Computed values

r2SCAN+U gives Sr6Co5O15 (space group C2, monoclinic) (at 300 K) a median group speed of heat-carrying modes in the direction of best heat conduction of 2.6 km/s and a median lifetime of heat-carrying phonons along the direction of highest thermal conductivity of 1.5 ps.
r2SCAN predicts that Hg2GeSiP4 (space group I-4, tetragonal) has a V/N of 22 A^3/atom.
r2SCAN with spin–orbit coupling gives CsCeCuS3 (space group Cmcm) (remark: The undoped crystal's own electrons and holes change the coefficient by 10 μV/K or more up to 10¹⁸ per cm³ at 600 K and up to 10¹⁹ at 900 K, and the second set's often at heavier doping and lower temperature too. Those values hang on the gap, and on giving electrons and holes the same relaxation time. r2SCAN usually makes a gap too narrow. HSE06 gives these bands a gap of 1.69 eV) an intrinsic carrier density at 600 K of 1e+18 cm^-3 and an intrinsic carrier density at 900 K of 2.1e+19 cm^-3.
r2SCAN with spin–orbit coupling gives n-type carriers in Cu2In2Te3S (space group C2, monoclinic) (remark: The undoped crystal's own electrons and holes change the coefficient by 10 μV/K or more up to 10¹⁸ per cm³ at 600 K and up to 10¹⁹ at 900 K, and the second set's often at heavier doping and lower temperature too. Those values hang on the gap, and on giving electrons and holes the same relaxation time. r2SCAN usually makes a gap too narrow. HSE06 gives these bands a gap of 0.85 eV) a Seebeck coefficient at 300 K and a carrier concentration of 1e+18 cm⁻³ of -171 uV/K, a Seebeck coefficient at 300 K and a carrier concentration of 1e+19 cm⁻³ of -59 uV/K and a Seebeck coefficient at 300 K and a carrier concentration of 1e+20 cm⁻³ of -55 uV/K.
r2SCAN gives SrZn11 (space group I41/amd, tetragonal) a Drude plasma frequency of 4.2 eV, a square root of the mean-square Fermi velocity of 0.81 ×10⁶ m/s, a spin-summed density of states at the Fermi energy of 0.16 per eV per atom, an electron–phonon coupling constant λ of 0.25, a transport e-ph coupling strength (λtr) of 0.25 and a λtr-weighted median phonon energy of 14 meV.
r2SCAN gives Ca2LuNbO6 (space group P21/c) (at 300 K) a lattice thermal conductivity of 3.1 W/(m·K), a kL (no isotope scattering) of 3.1 W/(m·K), a phonon thermal conductivity κph in grains of size 100 nm of 2.4 W/(m·K), a lattice thermal diffusivity of 1.2 mm²/s, a heat capacity at constant volume (Cv) of 2.60 MJ/(m³ K) and an anharmonic phonon linewidth as a percentage of phonon frequency (weighted by heat capacity) of 3.0.
PBEsol with spin–orbit coupling gives HfNb15 (space group Pm-3m) a Drude plasma frequency of 7.3 eV, a square root of the mean-square Fermi velocity of 0.50 ×10⁶ m/s, a logarithmic moment ωln of the Eliashberg function of 12 meV, a root-mean-square phonon energy ħω_2 weighted by electron–phonon coupling of 16 meV, a λ⟨(ħω)²⟩ of 350 meV² and a phonon energy at which the cumulative electron-phonon coupling λ(ω) reaches half its total of 15 meV.
r2SCAN and r2SCAN+rVV10 predicts that plumboselite (Pb3O2(SeO3)) (space group Cmc21, orthorhombic) (remark: signs depend on the cell's orientation) has an ionic contribution to the Pockels coefficient r33 of -1.50 pm/V, an ionic contribution to the Pockels coefficient r23 of -1.56 pm/V, an ionic contribution to the Pockels coefficient r42 of -0.27 pm/V, an ionic contribution to the Pockels coefficient r13 of 1.02 pm/V and an ionic contribution to the Pockels coefficient r51 of 0.86 pm/V.